crystal, symmetry, system, theory, remark, E_f [eV]
ordered W0.5Mo0.5Al5, P312, "neutral point defect Mo(Al) (site 2 of 5), 48-atom cell, from the pure elements", DFT-PBEsol, doubtful, 0.52
Mo2GaC MAX phase, -, "neutral point defect Mo(Ga), 32-atom cell, from the pure elements", DFT-r2SCAN, -, 1.66
TaNbO5, P2/m, "neutral point defect V(Ta), 28-atom cell, from the pure elements", DFT-PBEsol, doubtful, 18.43
ordered Ge1.5Si1.5N4, Pm, "neutral point defect V(Ge) (site 3 of 3), 28-atom cell, from the pure elements", rVV10, doubtful: it includes the strain energy of another functional's geometry, 8.69
hexagonal WC, -, "neutral point defect C(i), under +0.5% of biaxial strain in the (0001) plane, 36-atom cell, W-rich", DFT-PBE, -, 5.43
ordered Ta0.5Nb0.5Al3, C2/m, "neutral point defect Nb(Al) (next to 8 Al, 3 Nb and 1 Ta), 24-atom cell, from the pure elements", DFT-PBE, doubtful: it includes the strain energy of another functional's geometry, 1.87
anatase TiO2, -, "neutral point defect H(i), 30-atom cell, O-rich", MACE-MPA-0 (machine-learned potential), -, 0.12
Cd2Hg2SeTe3, R3m, "neutral Cd vacancy (next to 4 Te), 32-atom cell, from the pure elements", DFT-PBE, -, 2.31